{"compound": "wurtzite InSb", "space_group": "P63mc", "method": "r²SCAN+rVV10", "bulk modulus B0 [GPa]": 46, "experimental value": "InSb (zincblende, F-43m): bulk modulus 47.4 GPa"}